Simulation summary

monoclinic Ca3 Pd2 Sn3 (C2/m) by PET-OMAD-S (machine-learned potential) → volume 24.2 Å³ per atom